Calculated properties

| Formula | Space group | Method | Result | experiment |
|---|---|---|---|---|
| H2SSr2 | I4/mmm | MS2 | calculated band gap 2.99 eV | - |
| rhombohedral KNbO3 | R3m | DFT (PBEsol) | static dielectric constant 44.2 | KNbO3 (Amm2): static permittivity 1000 (component associated with r42) |